{"formula": "elementary step SiF3N(CH3)2* → N(CH3)2* + SiF3* on Si-terminated RhSi(011) in the MnP structure (b < a < c setting)", "xc": "r²SCAN+rVV10//rev-vdW-DF2", "remark": "not checked against measurements", "reaction energy for separately adsorbed reactants and products [eV]": -0.52}